Task: estimate the rev-vdW-DF2 result for N2SI2 (space group P21/c).
Answer: ΔHf 0.4 eV atom⁻¹